compound  system  theory  remark  result
slab model of the monoclinic HfO<sub>2</sub> (001) surface (P21/c, free-standing, 6 cation layers)  with 4 H2O taken up on each face per 26 Å² cell  LDA on r2SCAN+rVV10 geometries  not checked against measurements; some molecules are loosely bound and turn easily; sensitive to the arrangement of H  unsigned vacuum potential jump ΔV<sub>vac</sub> between opposite faces 0.01 eV
In<sub>2</sub>O<sub>3</sub> in the amorphous state  In atom (bonded to 6 O; to 5 O without the defect; 3.10 Å from the defect) at an O vacancy (charge 0; the missing O was bonded to 4 In; nearest metals In at 1.8 Å, In at 2.2 Å, In at 2.9 Å, In at 3.0 Å and In at 3.1 Å)  DFT (r2SCAN)  such values missed their lab check, which had only other elements; a learned potential made the glass; it may ionize in a larger cell; includes a lasting rearrangement of the glass  C_Q(¹¹⁵In) 194 MHz; EFG tensor asymmetry 0.78
pristine iridium (111) substrate  C atom (bonded to 3 C, and to Ir of the surface) of intact adsorbed (1,3-cyclohexadiene)(methylcyclopentadienyl)iridium, coverage 0.98 per nm²  PBEsol ΔSCF on r2SCAN+rVV10 geometries  its lab check passed, but had no case like this; partly dissociated, with a bond stretched by over 18%  carbon 1s electron binding energy below the Fermi level after calibration against a single experimental peak 284.67 eV
single Cu adatom on 4H-SiC(0001), with one H on each top Si atom  -  r2SCAN+rVV10  this method missed its lab check on barriers  E<sub>d</sub> (hopping, easiest direction) 0.052 eV
amorphous Si<sub>3</sub>N<sub>4</sub> surface with 4.3 NH<sub>2</sub> nm⁻² and 4.3 NH nm⁻²  reaction C2F3O2* + H2O → CF3COOH + OH* at a full inhibitor layer of CF3COOH (bound by CF3COOH + NH2* → C2O2F3* + NH3; 3.4 per nm²), 1.16 nm² cell  optB88-vdW//r2SCAN+rVV10  r2SCAN+rVV10 missed its lab check on layers' densities and losses; a higher saddle may lie on the way; its edge-sharing tetrahedra may be unusually reactive; one patch of a glass that a learned potential made; the slab has a lower form  E<sub>TS</sub> − E<sub>IS</sub>, with the adsorbed state as initial state (IS) 0.76 eV; apparent activation energy relative to the separated reactants 0.12 eV
slab model of the monoclinic ZrO<sub>2</sub> (101) surface (P21/c, free-standing, 8 cation layers)  bare  r2SCAN+rVV10  not checked against measurements; the k-mesh can miss a band edge  bulk-referenced electron affinity (average of the two surfaces) 2.05 eV
the Σ67 (337)[1-10] symmetric tilt grain boundary in fcc Au  -  DFT (r2SCAN)  not checked against measurements; a lower structure may exist; the work of separation may be too high; may not be converged; may depend on the cell's size  work of separation 1.78 J m-2
gas-phase dissociation ZnMe(OSiH3) → ZnMe + SiH3O  -  r2SCAN-D4//ωB97X-D3(BJ)  not checked against measurements  D_0 4.49 eV